{"compound": "C49-TiSi2 on a CdZnTe2(110) substrate", "method": "DFT (r2SCAN)", "interface energy [J/m²]": 0.91}